First-principles data

PBEsol on rescaled r2SCAN geometries run on NbAs (I41md, no. 109), free-standing (112) slab, 0.68 nm thick,, asymmetric slab of 6 atomic layers, ordered F adlayer of 3.2 atoms/nm² on the Nb-terminated top surface, T = 300 K, transport along [1-10] (remark: not checked against measurements; functionals differ widely on its moments) finished: ballistic conductance per unit width = 3.06 G₀/nm, ballistic electrical conductance divided by cross-section area = 0.352 ×10¹⁵ S/m², ballistic conductance per unit area relative to bulk = 5.72, electrical conductivity normalized to the bulk value for the same constant relaxation time = 2.18, relative contribution of the majority spin channel to the total ballistic conductance = 60 %, fraction of the adsorbate-free film's ballistic conductance along the same lattice direction = 0.860